Calculated properties

| formula | space group | functional | result |
|---|---|---|---|
| tetragonal Zn4Au3AgY2 | P-4m2, #115 | r2SCAN | Re εr at 633 nm wavelength -13; absorptive part ε2 of the complex permittivity for 633 nm light 8.4 |
| orthorhombic NbZrB2 | Amm2, #38 | r2SCAN | 4d-projected local density of states at the Fermi level per eV per zirconium atom 0.53; 4d-projected local density of states at the Fermi level per eV per niobium atom 0.64; 2p-projected local density of states at the Fermi level per eV per boron atom 0.075 |
| triclinic BaSbSe2F | P-1, #2 | GW (G0W0@r2SCAN) | calculated E_gap 2.4 eV |
| Ca2Zn3InGa4 | P-4m2 | r2SCAN | 3d-projected local density of states at the Fermi level per eV per calcium atom 0.27; 3d-projected local density of states at the Fermi level per eV per zinc atom 0.012; 5s-projected local density of states at the Fermi level per eV per indium atom 0.012; 5p-projected local density of states at the Fermi level per eV per indium atom 0.15; 4s-projected local density of states at the Fermi level per eV per gallium atom 0.032; 4p-projected local density of states at the Fermi level per eV per gallium atom 0.39 |
| tetragonal ordered Mg0.2Hg0.4Cd0.4Se | I-4m2, #119 | r2SCAN+rVV10 | number of 5d electrons per mercury atom in filled states 10; occupied Hg 5d band center relative to the valence band maximum -6.40 eV; number of 4d electrons per cadmium atom in filled states 10; occupied Cd 4d band center relative to the valence band maximum -8.07 eV; number of 4p electrons per selenium atom in filled states 5.1; occupied Se 4p band center relative to the valence band maximum -2.23 eV |
| orthorhombic ZnPd2La | Pnma, #62 | r2SCAN | ε2^inter(0.5 eV) 61; ε2^inter(0.75 eV) 34; ε2^inter(1 eV) 31; ε2^inter(1.25 eV) 24; ε2^inter(1.5 eV) 21; ε2^inter(2 eV) 17 |
| orthorhombic InNi4Sb | Cmcm, #63 | r2SCAN | average volume per atom 14 Å^3/atom |
| hexagonal Bi2CrY6 | P-62m, #189 | r2SCAN+rVV10 | distance between the nearest yttrium and chromium atoms 2.96 Å; distance between the nearest yttrium and bismuth atoms 3.23 Å |
| TiNi9Zn2 | P4/mmm | r2SCAN | Vzz(Ti) 0.14 ×10²¹ V/m²; asymmetry parameter η of the Ti EFG tensor 0.00; abs(CQ) for Ti 0.838 MHz; highest pure quadrupole resonance frequency of titanium 0.180 MHz; Vzz(Zn) 0.19 ×10²¹ V/m²; asymmetry parameter η of the Zn EFG tensor 0.00 |
| Li3GeF7 | Cm | r2SCAN | distance to the convex hull 72 meV atom⁻¹; cohesive energy Ec 4.27 eV atom⁻¹; volumetric mass density 2.98 g/cm3 |
| tetragonal Ir2Ti2Mg | P4/mbm, #127 | r2SCAN | calculated fundamental gap including spin–orbit effects 0.00 eV |
| Ca2ScMoO6 | P21/c | r2SCAN+U | Vzz(Ca) -2.55 ×10²¹ V/m²; asymmetry parameter η of the Ca EFG tensor 0.34; abs(CQ) for Ca 2.52 MHz; highest pure quadrupole resonance frequency of calcium 0.533 MHz; Vzz(Sc) 3.15 ×10²¹ V/m²; asymmetry parameter η of the Sc EFG tensor 0.29 |
| orthorhombic SnCuNi2 | Pmmn, #59 | r2SCAN | Re εr at 633 nm wavelength -3.3; absorptive part ε2 of the complex permittivity for 633 nm light 13 |
| SrCaPd2Sn4 | Amm2 | r2SCAN | calculated E_gap 0.0 eV |
| monoclinic SrMoO3(HAsO4)·H2O | C2/c, #15 | r2SCAN shifted to the HSE06 gap | long-wavelength index of refraction 1.83; high-frequency relative permittivity 3.34; refractive index n (λ = 589 nm) 1.87; long-wavelength birefringence 0.189; optical birefringence at 589 nm 0.208; Vd 30 |
| orthorhombic Zn3NiBa4 | Pmm2, #25 | r2SCAN | R at λ = 450 nm 51 %; R at λ = 550 nm 57 %; R at λ = 633 nm 59 %; R at λ = 650 nm 59 % |
| cubic TaCuBa2O6 | Fm-3m, #225 | r2SCAN | distance to the convex hull 36 meV atom⁻¹; cohesive energy Ec 5.90 eV atom⁻¹; volumetric mass density 7.79 g/cm3; DFT+SOC formation energy -2.603 eV atom⁻¹ |
| orthorhombic TiCrCuS4 | Pnma, #62 | r2SCAN | highest spin moment in any atom-centred sphere 2.68 μ_B; energy of the lowest competing magnetic order relative to the lowest altermagnetic order -4.3 meV per magnetic atom |
| orthorhombic ordered Ba0.6Ca0.4 | Cmcm, #63 | r2SCAN | average volume per atom 56 Å^3/atom |
| Ca6TiO8 | Fm-3m | r2SCAN | CBM effective mass 2.50 m_e |
| Cu2C2N3H2Br2 | C2/c | r2SCAN | distance to the convex hull 151 meV atom⁻¹; cohesive energy Ec 4.18 eV atom⁻¹; volumetric mass density 3.69 g/cm3 |
| monoclinic Cu3Pt3Pd2 | C2/m, #12 | r2SCAN | elastic stiffness C46 1.4 GPa |
| monoclinic LiMnCO7S | P2_1, #4 | HSE06 | calculated E_gap 3.4 eV |
| K3Ce2YO6 | C2/m | r2SCAN+U | number of 4d electrons per yttrium atom in filled states 1.2; occupied Y 4d band center relative to the valence band maximum -4.37 eV; number of 2p electrons per oxygen atom in filled states 5.0; occupied O 2p band center relative to the valence band maximum -3.94 eV |
| orthorhombic PaCuTlSe3 | Cmcm, #63 | r2SCAN+rVV10 | distance between the nearest copper and selenium atoms 2.44 Å; distance between the nearest protactinium and selenium atoms 2.84 Å; distance between the nearest thallium and selenium atoms 3.32 Å |
| hexagonal AuAgCuMg3Y3 | P-6, #174 | r2SCAN | shear elastic modulus 24.9 GPa; modulus of elasticity in tension 66.4 GPa; Poisson ratio (ν) 0.33; volumetric mass density 5.80 g/cm3; bulk modulus of elasticity 66.6 GPa; universal anisotropy index A^U 1.2 |
| hexagonal In3Zn3Mg10 | P-62m, #189 | r2SCAN | avg. Bader vol. (Mg) 8.8 Å^3; avg. Bader vol. (Zn) 37.6 Å^3; avg. Bader vol. (In) 46.2 Å^3 |
| monoclinic Ga3ZnBa2 | Cm, #8 | r2SCAN | calculated E_gap 0.0 eV |
| monoclinic Ti2VO6H | P2_1/c, #14 | r2SCAN+U | elastic stiffness C11 305 GPa; elastic stiffness C12 112 GPa; elastic stiffness C13 124 GPa; elastic stiffness C22 206 GPa; elastic stiffness C23 115 GPa; elastic stiffness C33 376 GPa |
| tetragonal EuFr2F4 | I4/mmm, #139 | HSE06 | calculated Eg^dir 1.06 eV |
| monoclinic ZrPdBaS3 | P2_1/m, #11 | r2SCAN | R at λ = 450 nm 30 %; R at λ = 550 nm 32 %; R at λ = 633 nm 31 %; R at λ = 650 nm 30 % |
| orthorhombic ordered Mg0.5Zn0.5Al2 | Pmmm, #47 | r2SCAN | abs(CQ) for Zn 5.33 MHz; highest pure quadrupole resonance frequency of zinc 1.45 MHz |